Simulation summary

LiYAlSi2 in Imm2
functional: PET-OMat-S (machine-learned potential)
cell volume per atom: 19 Å³ per atom

BaSrRu₂O₆ (barium strontium ruthenium oxide) in #44, neutral vacant Ru site (VRu), supercell size: 30 atoms, reference: pure elements
functional: SevenNet-l3i5 (machine-learned potential)
defect formation enthalpy ΔHf: 1.0 eV

HgS (mercury sulfide) in #186
functional: GGA-PBEsol
unit-cell edge length a: 4.165 Å
cell length c: 20.39 Å
D_calc: 7.565 g/cm^3
average nearest-neighbor distance: 2.549 Å
shortest interatomic distance: 2.549 Å
experimental value: HgS (cinnabar, P3121): density 8.187 g/cm³ (298 K, X-ray density)

CuPt-ordered InAs₀.₅Sb₀.₅ in #160, (11-20)-oriented surface, film thickness 4.5 Å
functional: RPBE
electron affinity (EA): 3.4 eV

In4Sb3As in P3m1, Sn substituting for In (site 4 of 4), 1 in 16
functional: GGA-PBEsol
unit-cell edge length a: 4.556 Å
cell length c: 14.79 Å
average nearest-neighbor distance at the 4-coordinate dopant site: 2.802 Å
relative change in volume per atom: 0.690 %

Ba3Al2Si2 in Immm, (100) surface, 10.6 Å film
functional: GGA-PBE
E_vac − EF: 3.0 eV

double hexagonal close-packed La, (0001)-oriented surface, film thickness 9.1 Å
functional: revPBE
electronic density of states near the Fermi level (within about 0.2 eV): 2.085 states/eV per atom

HfTi₂CN₂ in #139, neutral H at an interstitial site (Hᵢ), supercell size: 30 atoms, reference: pure elements
functional: GGA-PBE
defect formation enthalpy ΔHf: 1.6 eV